Computed values

crystal; symmetry; system; functional; remark; result
Rh2Co3 intermetallic; R-3m; (10-11) surface plane, film thickness 11.2 Å; PBEsol; -; net magnetic moment 1.2 μB/atom
Ga2AsSb; P1; substitutional Sn on the Ga site (site 4 of 4), 1 in every 16 substituted; PBEsol; doubtful; substitution energy 0.9 eV
Mg2MoWSe8; P2; -; PET-OMAD-S (machine-learned potential); -; bulk modulus 53 GPa
Cd3PbSSe3; Pmm2; substitutional Sb on the Pb site, 1 in every 4 substituted; r2SCAN+rVV10; doubtful: it includes the strain energy of another functional's geometry; substitution energy 1.1 eV